Computed values

HISS run on ZrRu2Ge2 [I4/mmm] finished: calculated band gap = 0.00 eV
r2SCAN+D3(BJ) run on Mg3PtGa3Ge2 [No. 189], (10-10) surface, 11.7 Å film finished: calculated band gap = 0.00 eV
HSE03 run on Li2BeGeSe4 [No. 82] finished: calculated band gap = 2.70 eV
HISS run on Hf2TiSe4Te2 [No. 12], two-dimensional crystal, 2 layers (remark: doubtful) finished: calculated band gap = 0.25 eV
DFT (PBEsol) run on Y2PtGa2 [C2/m] finished: calculated band gap = 0.00 eV
HISS run on BaMg2Bi2 [No. 139], (101) surface, 17.6 Å film finished: calculated band gap = 1.10 eV
DFT (PBEsol) run on Ti3Ir2NiGa3 [No. 189] finished: calculated band gap = 0.00 eV
rev-vdW-DF2 run on Hf3Zr2S9Te [No. 8], two-dimensional crystal, 2 layers finished: calculated band gap = 0.21 eV